{"compound": "amorphous Si3N4 with 4.3 NH2 and 4.3 NH per 100 Å² of surface", "system": "RuO4 adsorbed on a full inhibitor layer of 2,2,6,6-tetramethyl-3,5-heptanedione (enol) (bound by Hthd + NH2* → C11H19O2* + NH3; 1.7 per nm²), 1.16 nm² cell", "method": "transition-state theory on optB88-vdW//r2SCAN+rVV10", "remark": "not checked against measurements; its electronic state is in doubt; one patch of a glass that a learned potential made; the slab has a lower form; with estimated vibrations", "Arrhenius activation energy of molecular desorption (250 °C) [eV]": 0.55, "log10 of the rate constant of molecular desorption in s⁻¹ (150 °C)": 8.8, "log10 of the rate constant of molecular desorption in s⁻¹ (250 °C)": 10.1, "log10 of the rate constant of molecular desorption in s⁻¹ (350 °C)": 10.9}
{"compound": "bare W(110)", "system": "methoxo(methyl)bis(methylcyclopentadienyl)hafnium adsorbed on a full inhibitor layer of ethanol (bound by EtOH → C2H5O* + ½ H2; 6.7 per nm²), less one molecule per cell,, 1.48 nm² cell", "method": "transition-state theory on optB88-vdW//r2SCAN+rVV10", "remark": "not checked against measurements; the reference layer relaxed to a lower form; with estimated vibrations", "Arrhenius activation energy of molecular desorption (250 °C) [eV]": 0.73, "log10 of the rate constant of molecular desorption in s⁻¹ (150 °C)": 10.0, "log10 of the rate constant of molecular desorption in s⁻¹ (250 °C)": 11.7, "log10 of the rate constant of molecular desorption in s⁻¹ (350 °C)": 12.8}
{"compound": "bare (100) face of TiN", "system": "bis(cyclopentadienyl)dihydridomolybdenum adsorbed, 1.16 nm² cell", "method": "transition-state theory on rev-vdW-DF2//r2SCAN+rVV10", "remark": "not checked against measurements; crowded by its periodic images; the adsorbed molecule has a nearly broken bond", "Arrhenius activation energy of molecular desorption (250 °C) [eV]": 1.79, "log10 of the rate constant of molecular desorption in s⁻¹ (150 °C)": -3.4, "log10 of the rate constant of molecular desorption in s⁻¹ (250 °C)": 0.7, "log10 of the rate constant of molecular desorption in s⁻¹ (350 °C)": 3.5, "log10 of the rate constant of molecular desorption in s⁻¹ (450 °C)": 5.4}
{"compound": "clean Ru(0001) surface", "system": "tetrakis(dimethylamido)hafnium adsorbed on a full inhibitor layer of iodoethane (bound by EtI → C2H4* + I* + ½ H2; 2.5 per nm²), less one molecule per cell,, 1.57 nm² cell", "method": "transition-state theory on r2SCAN+rVV10", "remark": "not checked against measurements; the inhibitors move aside, over an unknown barrier; with estimated vibrations", "Arrhenius activation energy of molecular desorption (250 °C) [eV]": 1.36, "log10 of the prefactor of molecular desorption in s⁻¹ (250 °C)": 23.6, "log10 of the rate constant of molecular desorption in s⁻¹ (150 °C)": 7.3, "log10 of the rate constant of molecular desorption in s⁻¹ (250 °C)": 10.4, "log10 of the rate constant of molecular desorption in s⁻¹ (350 °C)": 12.5}
{"compound": "amorphous SiO2 with 4.1 OH per nm²", "system": "Mo(CO)6 adsorbed on a full inhibitor layer of CF3COOH (bound by CF3COOH + OH* → C2O2F3* + H2O; 3.4 per nm²), less one molecule per cell,, 1.45 nm² cell", "method": "transition-state theory on rev-vdW-DF2//r2SCAN+rVV10", "remark": "not checked against measurements; one patch of a glass that a learned potential made; the slab has a lower form; with estimated vibrations", "Arrhenius activation energy of molecular desorption (250 °C) [eV]": 0.38, "log10 of the rate constant of molecular desorption in s⁻¹ (150 °C)": 11.8, "log10 of the rate constant of molecular desorption in s⁻¹ (250 °C)": 12.7}
{"compound": "amorphous Al2O3 film surface with an areal OH density of 7.2/nm²", "system": "acetone adsorbed, 1.11 nm² cell", "method": "transition-state theory on optB88-vdW//r2SCAN+rVV10", "remark": "not checked against measurements; includes a surface proton's move; one patch of a glass that a learned potential made; the slab has a lower form", "Arrhenius activation energy of molecular desorption (250 °C) [eV]": 1.03, "log10 of the rate constant of molecular desorption in s⁻¹ (150 °C)": 5.7, "log10 of the rate constant of molecular desorption in s⁻¹ (250 °C)": 8.0, "log10 of the rate constant of molecular desorption in s⁻¹ (350 °C)": 9.6, "log10 of the rate constant of molecular desorption in s⁻¹ (450 °C)": 10.7}
{"compound": "clean Mo(110) surface", "system": "TaCl5 adsorbed on a full inhibitor layer of butanethiol (bound by BuSH → C4H9S* + ½ H2; 5.9 per nm²), 1.54 nm² cell", "method": "transition-state theory on r2SCAN+rVV10", "remark": "not checked against measurements; with estimated vibrations", "Arrhenius activation energy of molecular desorption (400 °C) [eV]": 0.65, "log10 of the prefactor of molecular desorption in s⁻¹ (400 °C)": 16.7, "log10 of the rate constant of molecular desorption in s⁻¹ (250 °C)": 10.4, "log10 of the rate constant of molecular desorption in s⁻¹ (400 °C)": 11.8, "log10 of the rate constant of molecular desorption in s⁻¹ (550 °C)": 12.7}